Computed values

Al2SSe (space group P2/m, No. 10) by r2SCAN+D3(BJ) → me* 0.44 mₑ
AsAuSr2 (space group R3m, No. 160) by MACE-MPA-0 (machine-learned potential) → modulus of rigidity (Hill average) 12.54 GPa, Young's modulus (Voigt–Reuss–Hill average) 33.48 GPa, relative energy vs. the Fm-3m polymorph 64.80 meV/atom, νH 0.335, polycrystalline longitudinal elastic wave velocity vl 3.002 km s⁻¹, transverse acoustic velocity vT in polycrystalline form 1.495 km s⁻¹
InOY2Zr (space group P4/mmm, No. 123) by HSEsol+SOC → calculated band gap Eg 0.00 eV
MoPt2Se4Te2 (space group C2/m, No. 12) by HSE → calculated band gap Eg 0.00 eV